Calculations on the band of the O-H stretch of hydrogen-bonded OH bonded to Si (the higher in wavenumber of 2 such; 7 modes per cell) on α-quartz SiO2(0001) with 9.7 geminal silanols per nm² (cell covering 1.4 square nanometres) with rev-vdW-DF2 (remark: such values missed their lab check in r2SCAN+rVV10) yield a mean harmonic wavenumber weighted by IR intensity of 3402 cm-1.

With RPBE at r2SCAN's lattice, we obtain for C substituting for Al in alpha-Al2O3 in R-3c, rhombohedral (charge -1, C3 symmetry, local vibrational mode: the only one found about its light atoms) (remark: its lab check passed, but had no case like this; further local modes may be missing) a ν_harm of 948 cm-1.

With PBEsol at r2SCAN's lattice, we obtain for the H interstitial paired with a N vacancy in sinoite (Si2N2O) (charge -2, C1 symmetry, local vibrational mode: the only one, mainly a stretch of Si-H) a ν_harm of 1721 cm-1.

Calculations on the H interstitial paired with Ca substituting for Zr in baddeleyite (ZrO2) (charge -1, C1 symmetry, local vibrational mode: the highest of 2, mainly a stretch of O-H) with r²SCAN (remark: rough, as the stretch pulls hard on its neighbours) yield a ν_harm of 3216 cm-1, a harmonic frequency with the defect's H replaced by D of 2345 cm-1 and a harmonic vibrational frequency with ¹⁸O substituted for ¹⁶O at an O site 0.99 Å from the defect H atom of 3205 cm-1.

With r²SCAN, we obtain for a substitutional Pt impurity paired with a substitutional C impurity in Si (charge -1, Cs but nearly C3v symmetry, local vibrational mode: the highest of 2) a ν_harm of 669 cm-1, a harmonic vibrational frequency (64-site supercell, single k-point) of 664 cm-1, a vibrational frequency in the harmonic approximation with the defect's C labelled as ¹³C rather than ¹²C of 649 cm-1 and a wavenumber ν̃ in the harmonic approximation (Si-30 replacing one Si-28 atom 1.94 Å away from the defect's C) of 667 cm-1.

Calculations on gaseous HfClBr⁺ (doublet, cation of: bromochlorohafnium) with ωB97X-D3(BJ) yield a harmonic wavenumber of normal mode 1 of 3 in order of increasing frequency of 85 cm-1, a harmonic wavenumber of normal mode 2 of 3 in order of increasing frequency of 315 cm-1 and a harmonic wavenumber of normal mode 3 of 3 in order of increasing frequency of 453 cm-1.

With PBEsol, we obtain for the band of the skeletal bend at C bonded to two C and N (mixed with the skeletal bend at CH bonded to two C and Ru; the 2nd highest in wavenumber of 3 such; one mode per cell) at the reacting site after the step aniline → NHPh* + H* (aniline dissociates at a bond to H) on bare Ru(0001) surface (cell covering 1.0 square nanometres) (remark: such values missed their lab check in r2SCAN+rVV10; the product may have lower forms) a ν̃_harm of 488 cm-1.

With RPBE at r2SCAN's lattice, we obtain for the H interstitial paired with Ti substituting for Si in β-Si3N4 (charge -2, Cs symmetry, local vibrational mode: the 3rd highest of 7) a harmonic vibrational frequency (84-site supercell, single k-point) of 1409 cm-1.

With ωB97X-D3(BJ), we obtain for gaseous PbOF⁻ (singlet, anion of: fluorooxolead) a harmonic wavenumber of normal mode 1 of 3 in order of increasing frequency of 180 cm-1, a harmonic wavenumber of normal mode 2 of 3 in order of increasing frequency of 388 cm-1 and a harmonic wavenumber of normal mode 3 of 3 in order of increasing frequency of 722 cm-1.

With ωB97X-D3(BJ), we obtain for gaseous AlHF2⁻ (doublet, anion of: difluorohydridoaluminium) a harmonic wavenumber of normal mode 1 of 6 in order of increasing frequency of 243 cm-1, a harmonic wavenumber of normal mode 2 of 6 in order of increasing frequency of 592 cm-1, a harmonic wavenumber of normal mode 3 of 6 in order of increasing frequency of 605 cm-1, a harmonic wavenumber of normal mode 4 of 6 in order of increasing frequency of 652 cm-1, a harmonic wavenumber of normal mode 5 of 6 in order of increasing frequency of 727 cm-1 and a harmonic wavenumber of normal mode 6 of 6 in order of increasing frequency of 1675 cm-1.

Calculations on the H interstitial paired with Sn substituting for Hf in baddeleyite-type HfO2 (charge +1, C1 symmetry, local vibrational mode: the highest of 2, mainly a stretch of O-H) with RPBE at r2SCAN's lattice yield a ν_harm of 3446 cm-1.

With HSE06 at r2SCAN's lattice, we obtain for interstitial C in 4H-SiC in P63mc, hexagonal (4H polytype, charge -2, C1 symmetry, local vibrational mode: the highest of 2, an asymmetric C-C-Si stretch) a ν_harm of 1370 cm-1.

With ωB97X-D3(BJ), we obtain for gaseous GeOI2⁻ (doublet, anion of: diiodooxogermanium) a harmonic wavenumber of normal mode 1 of 6 in order of increasing frequency of 55 cm-1, a harmonic wavenumber of normal mode 2 of 6 in order of increasing frequency of 139 cm-1, a harmonic wavenumber of normal mode 3 of 6 in order of increasing frequency of 141 cm-1, a harmonic wavenumber of normal mode 4 of 6 in order of increasing frequency of 203 cm-1, a harmonic wavenumber of normal mode 5 of 6 in order of increasing frequency of 226 cm-1 and a harmonic wavenumber of normal mode 6 of 6 in order of increasing frequency of 893 cm-1.

Calculations on the H interstitial paired with Mg substituting for Zn in ZnO (charge +1, Cs symmetry, local vibrational mode: the 4th highest of 7 found about its light atoms) with r²SCAN (remark: its lab check passed, but had no case like this; may lie within the host's longitudinal optical band) yield a ν_harm of 596 cm-1 and a vibrational frequency in the harmonic approximation with magnesium-26 rather than magnesium-24 in the defect center of 590 cm-1.

With r²SCAN, we obtain for the H interstitial paired with the H interstitial in Ge (at the measured lattice, charge 0, Cs symmetry, local vibrational mode: the 3rd highest of 4, mainly a rattling of the whole H2 molecule) (remark: the cell may be too small) a ν_harm of 695 cm-1, a harmonic vibrational frequency (64-site supercell, single k-point) of 711 cm-1 and a harmonic frequency with both H atoms of the defect replaced by D of 495 cm-1.

With PBEsol, we obtain for the band of the C-C stretch of CH bonded to two C (mixed with the bend of CH bonded to two C; the highest in wavenumber of 3 such; 2 modes per cell) at the reacting site after the step aniline → NHPh* + H* (aniline dissociates at a bond to H) on bare Cu(111) surface (cell covering 0.9 square nanometres) (remark: such values missed their lab check in r2SCAN+rVV10; the product may have lower forms) a mean harmonic wavenumber weighted by IR intensity of 1565 cm-1.